Calculated properties

- Be2(BO3)(OH)·H2O in P1: r2SCAN+rVV10 single-crystal elastic constant C11 296 GPa, single-crystal elastic constant C12 76.6 GPa, single-crystal elastic constant C13 35.7 GPa, single-crystal elastic constant C22 272 GPa, single-crystal elastic constant C23 27.0 GPa, single-crystal elastic constant C33 70.9 GPa
- Rb3P2Br9 in P-3m1, no. 164: r2SCAN+rVV10 in-plane electron effective mass m*_ab 0.36 m0, effective mass of electrons along the crystallographic c axis 0.34 m0
- Li2Se2O7 in Pnma, no. 62: r²SCAN first-neighbor distance r(Se–O) 1.61 angstrom, first-neighbor distance r(Li–O) 1.96 angstrom
- Ga12NiHo4 in Im-3m, no. 229: r²SCAN spectral position of the reflectivity minimum 700 nm, R_min at the reflectivity dip 63 %